DFT results

tetragonal (P42/nmc) ZrO2 with Si on 3.12% of the cation sites and Sn on 3.12% of the cation sites, stress-free, one quasi-random Zr30SiSnO64 cell
functional: r²SCAN+rVV10
effective coordination number of Si: 4.0
mean bond length of Si: 1.675 Å
effective coordination number of Zr: 6.5
mean bond length of Zr: 2.145 Å
effective coordination number of Sn: 5.7
mean bond length of Sn: 2.068 Å